According to revTPSS, C6GeSi5 (P3m1) has a computed widest gap near the Fermi level of 1.585 eV and a computed gap between filled and empty levels of 1.585 eV.

At the PBE level, the Hg_Al defect in AlAs3Sr3 (Cmce) (1 in 4) shows a computed widest gap near the Fermi level of 0.759 eV and a computed gap between filled and empty levels of 0.000 eV.